{"formula": "AlH adsorbed on Pt(111)", "xc": "rev-vdW-DF2", "q_ads (Bader) [e]": 1.41, "ΔΦ (after minus before adsorption) at one adsorbate per 1.29 nm² [eV]": -0.17, "ω_max of the adsorbate (harmonic) [cm⁻¹]": 1892}
{"formula": "SiC(CH3)(NCH3)2* → Me-amd* + Si* on the Ru(10-11) surface", "case": "Me-amd: N,N'-dimethylacetamidinate", "xc": "harmonic transition-state theory on RPBE//rev-vdW-DF2", "decadic logarithm of the forward rate coefficient in s⁻¹ at 200 °C": 12.6, "decadic logarithm of the forward rate coefficient in s⁻¹ at 300 °C": 12.7, "decadic logarithm of the forward rate coefficient in s⁻¹ at 400 °C": 12.7, "300 °C reverse rate constant per site at unit coverages, log10(k/s⁻¹)": -0.7}